Simulation summary

At the optB88-vdW//PBE0-D3(BJ) level, the gas-phase reaction TaH3Cp2 → TaH3Cp + Cp (remark: not checked against measurements) shows a heat of reaction, ΔH, at 298 K of 440.6 kJ mol⁻¹. At the r²SCAN+rVV10//rev-vdW-DF2 level, the reaction TiNCl* → TiN* + Cl* on N/Ti-terminated TiN(100) (remark: this method puts whole depositions too far uphill) shows a reaction energy for separately adsorbed reactants and products of 1.22 eV. According to transition-state theory on r²SCAN+rVV10, the reaction Ge2H6 → GeH2(GeH3)* + H* (opening one of the surface's Si-Ge bonds) on Si0.5Ge0.5(100)-(2×1), with one H on each dimer atom (1.22 nm² cell, gas at 10 Pa) (remark: this method missed its lab check on sticking probabilities; one random arrangement of the alloy; with estimated vibrations) has a base-10 logarithm of the per-site net rate in s⁻¹ at 150 °C, assuming no competing reactions of -19.3, a base-10 logarithm of the per-site net rate in s⁻¹ at 250 °C, assuming no competing reactions of -15.5, a base-10 logarithm of the per-site net rate in s⁻¹ at 350 °C, assuming no competing reactions of -12.8 and a base-10 logarithm of the per-site net rate in s⁻¹ at 450 °C, assuming no competing reactions of -10.8. According to r²SCAN, Sn replacing Hf adjacent to Mg replacing Hf (Sn_Hf–Mg_Hf) in m-hafnium oxide (q = 0) (remark: such values missed their lab check) has an O 1s XPS binding energy shift from the pristine host (initial-state approximation, one atom 1.2 Å away from the defect center) of 0.03 eV, an O 1s XPS binding energy shift from the pristine host (initial-state approximation, one atom 1.8 Å away from the defect center) of 1.96 eV, an O 1s XPS binding energy shift from the pristine host (initial-state approximation, one atom 2.4 Å away from the defect center) of 0.24 eV, an O 1s XPS binding energy shift from the pristine host (initial-state approximation, one atom 2.7 Å away from the defect center) of -0.45 eV, an O 1s XPS binding energy shift from the pristine host (initial-state approximation, one atom 2.8 Å away from the defect center) of 0.08 eV and an initial-state O 1s core-level binding-energy shift relative to the perfect crystal (single atom 3.0 Å from the defect center, lower value of the 2 inequivalent sites at that distance) of -0.40 eV. At the r²SCAN-D4/SMD//B3LYP-D4 level, the silicon nitride wet-etch step in which water, aided by NH3, cleaves the Si-N bond of the model cluster Si(NH2)3-NHSiH3 in aqueous solution (3 additional explicit water molecules, 1 M etchant, associative mechanism) (remark: this method missed its lab check; the change with temperature is unreliable; ωB97M-V's Si-N barriers are far below those from measured etch rates) shows a per-bond log10 TST rate (rate in s⁻¹) for 1 M etchant at T = 80 °C of 3.6. At the r²SCAN-D4/SMD//B3LYP-D4 level, the aqueous cleavage of the Sn-O bond of Sn(OH)3-OGa(OH)2(H2O) (a cluster model of an oxide of In, Ga, Zn or Sn, such as IGZO or ITO) by H2O2 (keeping its O-O bond) (explicit solvation by 3 extra H2O, etchant conc. 1 M, alternate mechanism to the lowest found, via initial addition of the new ligand to the metal) (remark: this method missed its lab check; the metal has fewer neighbors than in many solids, so may react far more easily than its film; the metal may hold too few waters; ωB97M-V's barriers on metals are below measured ones; forms with a further bridge, which can be much lower, were left out) shows an overall free-energy barrier ΔG‡ (25 °C, largest climb from the reactants or any earlier minimum) of 45.2 kJ mol⁻¹. According to ωB97X-D3(BJ), the formation of MoH(SiH3O)F4 from MoOF4 and SiH4 via gas-phase addition has a distance in the product between the formerly bonded Si and H atoms of 4.20 angstrom, a Mayer bond order between the formerly bonded Si and H atoms in the product of 0.00, a newly formed Mo–H bond distance in the product of 1.65 angstrom, a Mayer bond order of the new Mo-H bond in the product of 0.93, a newly formed Si–O bond distance in the product of 1.72 angstrom and a Mayer bond order of the new Si-O bond in the product of 0.84. According to GGA-PBEsol, Rh on Mo's site in Mo in Im-3m (remark: this method missed its lab check) has a hydrostatic strain-induced shift in formation energy at ΔV/V = -1.5% of -44 meV, a hydrostatic strain-induced shift in formation energy at ΔV/V = +1.5% of 41 meV, a formation energy shift under -2% in-plane biaxial strain on (110) of -69 meV, a formation energy shift under +2% in-plane biaxial strain on (110) of 50 meV, a strain-induced shift in formation energy, uniaxial stress along [100], ε = -1% of -19 meV and a strain-induced shift in formation energy, uniaxial stress along [100], ε = +1% of 9 meV. At the DLPNO-CCSD(T)/CBS//B3LYP-D4 plus ωB97M-V/SMD solvation level, the oxidation of the Si–Si bond in the silicon cluster model SiH2(SiH3)-SiH3 by ClO⁻ in aqueous solution (+3 explicit H2O, 1 M etchant, 1-step oxidation, alternative to the lowest route found) (remark: this method missed its lab check) shows an overall free-energy barrier ΔG‡ (25 °C, largest climb from the reactants or any earlier minimum) of 60.5 kJ mol⁻¹. According to CCSD(T)//PBE0-D3(BJ), the gas-phase reaction AlH2(CH3) → AlH(CH2) + H2 (remark: not checked against measurements) has a heat of reaction, ΔH, at 298 K of 268.1 kJ mol⁻¹. According to r²SCAN+rVV10//rev-vdW-DF2, ring-C6 adsorbed on Si-terminated IrSi(011) (axes b < a < c) (ring-C6: a ring of bare carbon atoms) (remark: the same calculation in rev-vdW-DF2 missed its lab check) has a formation energy relative to CH4(g) and H2(g) of 13.13 eV. At the r²SCAN level, an O atom (of a hydroxyl; neighbours Ga at 1.87 Å (which has 4 O), Ga at 1.94 Å (6 O); H at 1.007 Å; 1.01 Å from the defect) at interstitial H (charge +1; as a hydroxyl; nearest metals Ga at 2.3 Å, In at 2.4 Å, Ga at 2.5 Å, Ga at 2.8 Å and In at 3.0 Å) in a-InGaZnO (In:Ga:Zn = 2:1:1) (remark: not checked against measurements; a learned potential made the glass; without the cell's charged background, about 0.2 eV higher per unit of positive charge; with the core hole its sign may differ) shows an initial-state contribution to the O 1s binding energy shift from the average over O atoms in the defect-free film of 0.71 eV and an initial-state O 1s core-level binding energy shift relative to the same atom in the defect-free structure of 1.16 eV. According to DD-PBE0, interstitial O in amorphous In-Ga-Zn-O with an In:Ga:Zn atomic ratio of 1:4:1 (at a site where it rests at charge 0 as a peroxide ion, with O bonded to Ga at 1.91 Å, Zn at 1.94 Å, and O bonded to Ga at 1.86 Å, In at 2.26 Å) (remark: a learned potential made the glass; not checked against measurements, and a related check on crystals missed; a single hole may be bound too weakly; one site in one model; includes a lasting rearrangement of the glass) has an effective correlation energy U of -1.08 eV. According to r²SCAN, an O vacancy near the interface of amorphous HfO2 on amorphous Al2O3 (4.2 Å into the amorphous Al2O3 from interface 2, at a site bonded to 3 Al) (remark: one site in one model; a nearby site is lower; a lower state of another sort isn't counted; a lower structure may be missing; the same calculation in HSE06 missed its lab check) has a (+2/0) charge transition level above the VBM of amorphous HfO2 of 2.85 eV. According to r²SCAN+rVV10, W4 cluster on Ta(110) (most stable cluster geometry obtained, surface reaction not included) (remark: this method missed its lab check) has an energy per atom to break the cluster up completely into isolated adatoms on the surface of 0.64 eV, an energy cost of splitting off one atom as an isolated adatom of 1.13 eV, a formation energy per atom with respect to bulk metal of 1.22 eV, an Eb = (E_slab + n E_atom − E_cluster/slab)/n of 7.13 eV and a dissociation energy into adsorbed 2-atom and 2-atom clusters of 1.56 eV. According to LAK on r²SCAN geometries, an O atom (neighbours Zn at 1.89 Å (which has 3 O), Zn at 2.05 Å (5 O), Zn at 2.06 Å (4 O), Zn at 2.15 Å (4 O); 2.86 Å from the defect) at an O vacancy (charge 0; the missing O was bonded to 4 Zn; nearest metals Zn at 1.7 Å, Zn at 1.8 Å, Zn at 2.0 Å, Zn at 2.1 Å and Zn at 2.8 Å) in a-InGaZnO (In:Ga:Zn = 1:1:4) (remark: such values missed their lab check; a learned potential made the glass) has a ¹⁷O quadrupole coupling constant (C_Q) of -3.16 MHz and a η (EFG) of 0.82.